Crystal; Symmetry; Case; Functional; Result
Co1 Ir1 La1 O6; P312, no. 149; -; GGA-PBEsol; total magnetic moment per atom 0.30 μB per atom
In2 O4 Sr1; Ama2, no. 40; +1.5% biaxial strain in the (001) plane; GGA-PBEsol; "harmonic average of the effective mass of holes over crystal directions 1.190 m0; energy relative to the unstrained structure 2.281 meV/atom; average of the two in-plane principal stresses (tension taken as positive) 1.411 GPa"
Au4 Ge1 Sb2 Sn1; Cmmm, no. 65; -; HSE06; calculated energy band gap 0.00 eV
Ti2CrZn; P4/mmm; -; GGA-PBEsol; lowest zone-centre optic mode frequency (negative when imaginary) 164.0 cm⁻¹
Mn1 Ni1 Pt6; I4/mmm, no. 139; -; MACE-MPA-0 (machine-learned potential); bulk elastic modulus 243 GPa
Ag2 Bi1 F8; C2/m, no. 12; -; rev-vdW-DF2; mean Bi-site bond distance (CN = 6) 2.244 Å
Ag1 Cu4 Ga2 Li1 S8; Amm2, no. 38; -2% biaxial strain in the (010) plane; r²SCAN; "a 7.483 Å; b 7.817 Å; unit-cell edge length c 10.13 Å; mass density 4.287 g/cm³; mean nearest-neighbour distance 2.268 Å; shortest center-to-vertex distance in the Ga coordination polyhedron 2.248 Å"
Mg2 Mn1 Se3; Imm2, no. 44; -; PBEsol+DMFT; "largest long-lived d-shell local moment in the paramagnetic state 4.806 μB; largest instantaneous d-shell moment m_inst 4.826 μB"
C2H12In2N2; P2_1/c, no. 14; -; PET-MAD-S 1.6+D3(BJ) (machine-learned potential); cell volume per atom 11.5 Å³ per atom
Ge2 Mn3 V3; Pmm2, no. 25; -; MACE-MPA-0 (machine-learned potential); lowest zone-centre optic mode frequency (negative when imaginary) 93.39 cm⁻¹
As1 Ga2 Sb1; Cm, no. 8; -; r²SCAN; "a 7.211 Å; b 4.162 Å; unit-cell edge length c 6.877 Å; mass density 5.409 g/cm³; mean nearest-neighbour distance 2.513 Å"
Al1 Fe1 La2 O6; C2/m, no. 12; +1% biaxial strain in the (001) plane; r²SCAN; "largest La–ligand distance in the first coordination shell 2.548 Å; strain perpendicular to the (001) plane -0.652 %"
AgZnNbO4; I-4; -; CHGNet 0.3.0 (machine-learned potential); bulk elastic modulus 40 GPa
Y4PSe2Te; P2/m; -; MACE-MPA-0 (machine-learned potential); lowest zone-centre optic mode frequency (negative when imaginary) 70.94 cm⁻¹
O1 Y3; P6_322, no. 182; -; r²SCAN; bulk elastic modulus 67 GPa
C1 Ge2 Mo1 W1 Y2; Cm, no. 8; -3% uniaxial strain along [001]; PET-OMAD-S (machine-learned potential); "energy relative to the unstrained structure 5.967 meV/atom; axial stress under uniaxial loading (tensile positive) -3.908 GPa"